DFT results

We ran HSE06 on ordered Ta$_{0.25}$Nb$_{0.75}$Mo [Pmmm, orthorhombic] and found that its mean atomic volume is 16.5 Å³ per atom.

When ordered Mg$_{0.5}$Zn$_{0.5}$O [Cmmm, orthorhombic] (+1.5% biaxial strain parallel to (001)) is calculated with rigid-ion Morse (force field), the mean atomic volume is 12.5 Å³ per atom.